[HSE06 on r2SCAN+rVV10 geometries] polar orthorhombic (Pca21) Hf0.5Zr0.5O2 with Ti on 18.8% of the cation sites, stress-free, one quasi-random Hf13Zr13Ti6O64 cell, uniform polarization reversal through the tetragonal structure (remark: the tetragonal structure is distorted): calculated electronic band gap (at the transition state) = 4.5 eV
[HISS + one-dimensional multiphonon theory with HSE06 coupling] diamond-cubic Ge [Fd-3m], C on Ge's site next to interstitial H, net spin 1 μB at charge 0 and 0 μB at charge -1, in a metastable form at charge -1 (remark: from an extrapolated curve; other routes probably dominate; such values missed their lab check badly, and real capture can be far faster): hole-capture cross section of the -1 charge state at 300 K, direct multiphonon process = 1.6e-17 cm²
[r2SCAN] amorphous form of InGaZnO4, In atom (bonded to 6 O; 3.70 Å from the defect) at interstitial H (charge -1; as H on metal; nearest metals In at 1.8 Å, Zn at 2.0 Å, Ga at 2.9 Å, Ga at 3.0 Å and Ga at 3.2 Å) (remark: such values missed their lab check, which had only other elements; a learned potential made the glass; usually not the lowest form at this charge; includes a lasting rearrangement of the glass): indium-115 quadrupolar coupling C_Q = -140 MHz, EFG tensor asymmetry = 0.73
[r2SCAN ΔSCF] amorphous In-Ga-Zn-O (In:Ga:Zn = 4:2:3), Zn atom (neighbours O at 1.89, 1.96, 1.99 and 2.03 Å; nearest metal Zn at 2.94 Å), defect-free, quenched sample 6 (remark: not checked against measurements; a learned potential made the glass): EB(Zn 2p) − ⟨EB(Zn 2p, defect-free film)⟩ = -0.29 eV
[rev-vdW-DF2] the reaction PH3* → PH2* + H* on Ru(0001) (remark: not checked against measurements): reaction energy for separately adsorbed reactants and products = -1.20 eV
[rev-vdW-DF2//r2SCAN+rVV10] H-terminated Si(111) (one H per top Si atom) with 0.9 H per nm² replaced by F, 1.15 nm² cell (remark: r2SCAN+rVV10 missed its lab check on level shifts): vacuum potential energy step change from the unmodified surface, relative to the deep-slab potential = 0.20 eV
[r2SCAN on r2SCAN+rVV10 geometries] hydroxyl-terminated alpha-Al2O3(1-102) with 4.1 terminal and 4.1 bridging OH groups per square nanometer, surface O atom (bonded to H and Al; accepting an H bond from O; level with the surface's top heavy atom; one of 5 alike): ground-state Bader charge of O = -1.42 e, Bader charge on core-ionised O, counting the hole's positive charge = -0.82 e
[HSE06] α-quartz SiO2 [P3221], F on O's site, in its lowest form at each charge (remark: not checked against measurements): minimum eigenvalue of the elastic dipole tensor P(q = -1), electron chemical potential at the VBM (positive for a defect that expands the host) = -3.6 eV, intermediate principal value of the force dipole tensor (elastic dipole, positive for dilation of the crystal) in the -1 charge state, EF at the valence band top = -0.9 eV, P1 in the -1 charge state for EF = Ev (elastic dipole principal values ordered P1 ≥ P2 ≥ P3, positive for dilatation of the crystal) = 2.9 eV
[ωB97M(2)//PBE0-D3(BJ)] the gas-phase reaction Ge(OEt)2 → Ge(OH)(OEt) + C2H4 (remark: not checked against measurements): ΔH‡ (298 K), one step = 264.4 kJ/mol
[ωB97M-V/SMD//B3LYP-D4] first transition state in the aqueous cleavage of the Si-Si bond of Si(SiH3)(SnH3)(OH)-SiH3 (a cluster model of SiGeSn) by HF2⁻, 3 further explicit waters, etchant at 1 mol/L, associative path; at this point: Si-F forms: Wiberg bond index (WBI) for the Si-Si bond to the departing group = 0.95, intrinsic atomic orbital (IAO) charge on the Si center = 0.55 e, IAO charge on the leaving Si = 0.36 e, Wiberg bond index (WBI) for the incipient Si–F bond = 0.14
[PBEsol] TiO2 in the anatase structure with Ti-site substitution of 3 Te per 8 f.u., one quasi-random cell, stress-free, space group P1 (remark: not checked against measurements; the anatase cell is partly reconstructed): lowest Γ-point optical phonon frequency (24-atom cell, no LO-TO splitting) = 40 cm^-1, frequency of the hardest optical Γ mode in the 24-atom cell with no LO-TO correction = 852 cm^-1
[PBEsol] otherwise H-terminated 4H-SiC(0001), band of the Si-H stretch of SiH bonded to three C (one mode per cell) at the reacting site before the step Cl* + H* → HCl(g) (at two neighbouring top atoms (Si-Cl and Si-H)), 1.0 nm² cell: d_avg of the bonds involved in the stretching mode = 1.502 angstrom
[r2SCAN+rVV10] monoclinic HfO2, space group P21/c, doped with nickel (3.12% of cation sites) and containing 1.56% compensating oxygen vacancies, stress-free, one quasi-random Hf31NiO63 cell: average low-frequency dielectric constant at constant strain = 17.3, minimum principal value of the static relative permittivity tensor at fixed strain = 14.1, intermediate principal low-frequency dielectric constant at constant strain, ionic plus electronic = 18.5, maximum principal value of the clamped static dielectric tensor (constant strain) = 19.2
[transition-state theory on HSE06-D3(BJ)//r2SCAN+rVV10] amorphous TiO2 surface bearing 4.1 OH groups per nm², bis(dimethylamino)dimethylsilane adsorbed, 1.46 nm² cell (remark: not checked against measurements; one patch of a glass that a learned potential made): Arrhenius Ea for molecular desorption at 250 °C = 1.16 eV, log10 of the first-order rate constant for molecular desorption in s⁻¹ at 150 °C = 6.9, log10 of the first-order rate constant for molecular desorption in s⁻¹ at 250 °C = 9.5, log10 of the first-order rate constant for molecular desorption in s⁻¹ at 350 °C = 11.3, log10 of the first-order rate constant for molecular desorption in s⁻¹ at 450 °C = 12.6
[r2SCAN] amorphous In-Ga-Zn-O (In:Ga:Zn = 1:2:1), O atom (bonded to 3 Ga; 2.73 Å from the defect) at interstitial H (charge -1; as a hydroxyl; nearest metals In at 2.6 Å, Ga at 2.6 Å, In at 2.6 Å, Ga at 2.9 Å and Ga at 3.3 Å) (remark: not checked against measurements; a learned potential made the glass; metals trap two of the electrons, and in HSE06 such forms are almost never as stable as charge +1; includes a lasting rearrangement of the glass; without the cell's charged background, about 0.2 eV higher per unit of positive charge; with the core hole its sign may differ): O 1s binding energy shift in the initial-state approximation, relative to the O mean in the pristine film = 0.68 eV, initial-state oxygen 1s core-electron binding energy minus that of the same atom without the defect = -0.14 eV
[harmonic transition-state theory on RPBE//rev-vdW-DF2] step in which adsorbed MoBr4 and adsorbed SiI3 react to give adsorbed MoBr3 and adsorbed SiBrI3 on Si-terminated Mo3Si(110): log10 k_fwd (s⁻¹ per site, unit coverages) at 200 °C = 0.7, log10 k_fwd (s⁻¹ per site, unit coverages) at 300 °C = 2.8, log10 k_fwd (s⁻¹ per site, unit coverages) at 400 °C = 4.3, log10 of the site-normalized backward rate constant in s⁻¹ at unit coverages, 300 °C = 2.2
[PBE0-D3(BJ)//ωB97X-D3(BJ)] the gas-phase dissociative electron attachment e⁻ + MoCl(NH2) → MoCl + NH2⁻ (remark: not checked against measurements): Eth (thermochemical, 0 K) = 2.77 eV
[vdW-DF2] RuCp2/Ir(111) (clean surface), coverage 0.98 per nm², intact (remark: the same calculation in r2SCAN+rVV10 missed its lab check; partly dissociated, with a bond stretched by over 18%; at best metastable, as a reacted form is lower in r2SCAN+rVV10): ΔE_ads (negative means binding) = 0.34 eV
[r2SCAN-D4/SMD//B3LYP-D4] the aqueous cleavage of the Si-Ge bond of SiH2(OH)-Ge(SiH3)3 (a cluster model of SiGe) by HF, 3 further explicit waters, etchant at 1 mol/L, an alternative to the lowest path found, associative path (remark: this method missed its lab check; the vibrations don't confirm a saddle; ωB97M-V's barriers for Ge and SiGe are far above those from measured etch rates): ΔG‡(25 °C, largest rise from reactants or any earlier minimum) = 49.5 kJ/mol
[RPBE on r2SCAN geometries] Al3Ti [I4/mmm], Ga in solid solution, rich limits set by the pure elements or spontaneous vacancies, ignoring other compounds (remark: the same calculation in r2SCAN missed its lab check; this route is in doubt): equilibrium activation energy Q for diffusion via Al vacancies in the Ti-rich limit, measured from its lowest-energy site = 2.60 eV, activation energy for Al-vacancy-mediated diffusion at equilibrium under Al-rich conditions, referenced to the most stable site = 3.12 eV
[harmonic transition-state theory on rev-vdW-DF2] CH2NH* → CHNH* + H* on Hf/N-terminated HfN(100) (remark: this method missed its lab check on barriers; the program warned about an electronic state): log10 of the forward rate constant in s⁻¹ at 200 °C = 6.6, log10 of the forward rate constant in s⁻¹ at 300 °C = 7.7, log10 of the forward rate constant in s⁻¹ at 400 °C = 8.4, log10 of the site-normalized backward rate constant in s⁻¹ at unit coverages, 300 °C = 8.2, log10 of the reaction probability per gas-surface collision at 300 °C = 0.0
[ωB97M-V//ωB97X-D3(BJ)] the gas-phase dissociative electron attachment e⁻ + Si(GeH3)(OMe)3 → Si(GeH3)(OMe)2⁻ + OCH3 (remark: not checked against measurements): Eth (thermochemical, 0 K) = 3.30 eV
[PW6B95-D3(BJ)//ωB97X-D3(BJ)] gaseous RhCl(PF3) (remark: the singlet is spin-contaminated, so the true gap may be twice this): singlet–triplet gap (ES − ET) = 21.1 kJ/mol
[transition-state theory on HSE06-D3(BJ)//r2SCAN+rVV10] amorphous Si3N4, surface groups: 4.3 NH2/nm² + 4.3 NH/nm², reaction N-H* + MoCl5 → N-MoCl4* + HCl at a full inhibitor layer of octylphosphonic acid (bound by OctPO3H2 + NH2* → PC8H18O3* + NH3; 4.3 per nm²), less one molecule per cell,, 1.16 nm² cell, gas at 10 Pa (remark: not checked against measurements; a higher saddle may lie on the way; from a constrained structure, not a true saddle; its edge-sharing tetrahedra may be unusually reactive; one patch of a glass that a learned potential made; the reference layer relaxed to a lower form; the slab has a lower form; with estimated vibrations): log10 of the site-normalized net reaction rate in s⁻¹ at 250 °C, with competing channels neglected = -29.6, log10 of the site-normalized net reaction rate in s⁻¹ at 400 °C, with competing channels neglected = -23.5, log10 of the site-normalized net reaction rate in s⁻¹ at 550 °C, with competing channels neglected = -19.6
[DLPNO-CCSD(T)/CBS//B3LYP-D4 plus ωB97M-V/SMD solvation] HF-mediated Si–N bond cleavage in the Si(NHSiH3)3-NH2 cluster model of SiN_x in water, 3 further explicit waters, etchant at 1 mol/L, associative path (remark: this method missed its lab check; ωB97M-V's Si-N barriers are far below those from measured etch rates): ΔG‡(25 °C, largest rise from reactants or any earlier minimum) = 23.2 kJ/mol, log₁₀(k_TST/s⁻¹) per bond (25 °C, [etchant] = 1 M) = 8.7
[r2SCAN ΔSCF on r2SCAN+rVV10 geometries] gaseous pyrrolidine, N atom (bonded to H and 2 C), isolated molecule: N 1s BE (vs. E_vac, one-point calibration to experiment) = 404.53 eV, N 1s CLS relative to N coordinated to 3 H in an isolated NH3 molecule = -0.99 eV, N 1s binding-energy shift excluding final-state relaxation, relative to N coordinated to 3 H in gaseous NH3 = 0.11 eV, screening contribution to the N 1s binding energy shift with respect to N bound to 3 H atoms in gaseous NH3 = -1.10 eV
[B2GP-PLYP-D3(BJ)//ωB97X-D3(BJ)] gas-phase dissociative electron attachment e⁻ + Mo(cod) → Mo⁻ + cod, cod: 1,5-cyclooctadiene (remark: not checked against measurements): Eth (thermochemical, 0 K) = 1.46 eV
[r2SCAN+rVV10//rev-vdW-DF2] reaction Rh(CH2CHCH2)(CO)2(g) + 3 O3(g) → Rh(s) + 5/6 CH3CHCH2(g) + 5/2 CO2(g) + 3 O2(g) (remark: this method missed its lab check, putting depositions too far uphill): ΔE_rxn (electronic) = -13.03 eV, Gibbs reaction energy at 200 °C, all gases at 1 bar each = -14.34 eV, Gibbs reaction energy at 300 °C, all gases at 1 bar each = -14.63 eV, Gibbs reaction energy at 400 °C, all gases at 1 bar each = -14.91 eV
[HSE06] wurtzite GaN [P63mc], substitutional Li impurity at the Ga site (Li_Ga), net spin 1 μB at charge -1 and 0 μB at charge -2 (remark: such values missed their lab check): FWHM at 0 K of the luminescence from electron capture by a centre of charge -1 = 0.47 eV
[LAK on r2SCAN geometries] a-Ga-Zn-O (cation ratio Ga:Zn = 1:1), Zn atom (neighbours O at 1.97, 1.99, 1.99 and 2.04 Å; nearest metal Ga at 2.77 Å; 5.29 Å from the defect) at an O vacancy (charge +1; the missing O was bonded to 2 Ga and 1 Zn; nearest metals Ga at 1.5 Å, Ga at 2.0 Å, Zn at 2.1 Å, Ga at 3.3 Å and Ga at 3.4 Å) (remark: not checked against measurements; a learned potential made the glass; the isotropic part lacks core polarization; this form is never the stable one in HSE06): a_iso(⁶⁷Zn) = 11.2 MHz, smallest-magnitude principal value of the ⁶⁷Zn hyperfine tensor = 10.6 MHz, principal ⁶⁷Zn hyperfine coupling constant of intermediate magnitude = 10.7 MHz, largest-magnitude principal value of the ⁶⁷Zn hyperfine tensor = 12.2 MHz
[r2SCAN+rVV10] wurtzite AlN with Be on 25% of the cation sites and Hf on 25% of the cation sites, stress-free, one quasi-random Al24Be12Hf12N48 cell, single domain (remark: not checked against measurements): piezoelectric coefficient e33 = 2.83 C/m², piezoelectric coefficient e31 = -0.40 C/m², piezoelectric coefficient e15 = -0.01 C/m², effective piezoelectric stress coefficient e31,f of a clamped film = -1.78 C/m²
[RPBE//rev-vdW-DF2] surface reaction cyclo[C(CHCH3)CHCHCHCH](ads) → cyclo[C(CCH3)CHCHCHCH](ads) + H(ads) on NiAl(110) with mixed Al/Ni termination (remark: not checked against measurements): reaction energy for separately adsorbed reactants and products = 0.56 eV